Simulation summary

formula  symmetry  case  theory  result  experimental value
Sc6IrO12  R-3  -  r2SCAN  compression modulus 178 GPa  -
Cu2HgSnTeS3  Cm, No. 8  point defect Fe(i)  the study of a defect (r2SCAN, against HSE06's band edges)  energy of formation of the defect with the Fermi energy at the gap centre, in the growth limit that favours it 1.49 eV; interstitial formation energy at mid-gap (elemental reference) 1.00 eV  -
CrB-type VB  -  -  r2SCAN  E_form -0.92 eV/atom  formation enthalpy = -138.49 kJ/mol (298 K)
α-Y2TiO5  -  point defect Co(i)  r2SCAN, against HSE06's band edges  defect donor level below the conduction band edge 1.10 eV; acceptor ionization energy ΔE_A from the valence band edge 4.41 eV; deepest defect transition level, from the nearer of the VBM and CBM 2.54 eV  -
Ca2PtO4 (1 2 0) surface  Pbam, No. 55  -  r2SCAN  surface energy σ 1.64 J m⁻²  -
Li3CuF6  R-3, No. 148  -  r2SCAN+U+rVV10  shear modulus μ 29 GPa; tensile modulus 75 GPa  -
Zr15WSi16  Cm, No. 8  dilute-limit W incorporation  r2SCAN  dopant solution energy 0.67 eV; dissolution energy per dopant atom at saturation 1.19 eV; solute misfit volume ΔV -9.2 Å^3; dopant–vacancy binding energy 0.38 eV  -
Pr2InGe2 (1 0 0) surface  P4/mbm, No. 127  -  r2SCAN  surface energy σ 0.86 J m⁻²  -
RaRuO3  Pm-3m, No. 221  -  r2SCAN  compression modulus 163 GPa  -
Cu8Ag  I4/mmm, No. 139  -  r2SCAN  V/N 12.1 Å³ per atom  -
ordered Ge0.5Si0.5O2 (01-12) surface  P3121, No. 152  -  r2SCAN+rVV10  surface energy σ 1.15 J m⁻²  -
Gd2Mo3O12  P-421m, No. 113  -  r2SCAN  theoretical density 4.47 g/cm^3; energy relative to the most stable decomposition products 10 meV per atom; cohesive energy (E_coh) 6.16 eV/atom  Gd2Mo3O12 (phase not stated): density = 4.6 g/cm³